DFT results

r2SCAN on r2SCAN+rVV10 geometries gives a surface Ru atom (bonded to 9 Ru, and to 2 C of the adsorbate; 1.0 Å below the adsorbate-free surface's top heavy atom) beside intact adsorbed hexafluorobutadiene on O-precovered Ru(0001) (0.25 ML, hcp sites, 2×2) (coverage 0.99 per nm²) (remark: at best metastable, as a reacted form is lower; a bond of the surface opens) a Bader charge of Ru (ground state) of 0.08 e and a Bader charge of Ru (with the core hole, counting its charge) of -0.23 e.
r2SCAN on r2SCAN+rVV10 geometries predicts that a surface Ru atom (bonded to 6 Al and 4 Ru, and to Cl of the adsorbate; 0.1 Å above the adsorbate-free surface's top heavy atom; one of 2 alike) beside intact adsorbed SiMe2Cl2 on pristine RuAl(110) (coverage 1.00 per nm²) (remark: at best metastable, as a reacted form is lower) has a Bader charge of Ru (ground state) of -1.64 e and a Bader charge of Ru (with the core hole, counting its charge) of -1.48 e.